formula & space group & case & functional & result \\
\hline
rock-salt ZrN & Fm-3m & C substituting for N, 1 in 16 & r²SCAN & a-axis lattice constant 4.596 Å; average of the 6 shortest interatomic distances from the doping site 2.281 Å; relative change in volume per atom 0.514 % \\
Al4 C5 Zr2 & R-3m, #166 & aluminum-site cadmium (site 2 of 2), 25% Cd & r²SCAN & a-axis lattice constant 3.385 Å; c-axis length 42.59 Å; average of the 4 shortest interatomic distances from the doping site 2.353 Å; relative change in volume per atom 6.612 % \\
Ge1 S2 Se2 Sn1 & Pm, #6 & - & PBE+D3(BJ) & a-axis lattice constant 5.859 Å; b-axis lattice constant 3.630 Å; c-axis length 6.302 Å; mass density 5.122 g/cm³; mean NN distance 2.526 Å; β (conventional cell) 90.10 degrees \\
Zn2SeTe & R3m & Bi substituting for Se, 1 in 7 & r²SCAN & a-axis lattice constant 4.196 Å; c-axis length 20.53 Å; average of the 4 shortest interatomic distances from the doping site 2.651 Å; relative change in volume per atom 1.885 % \\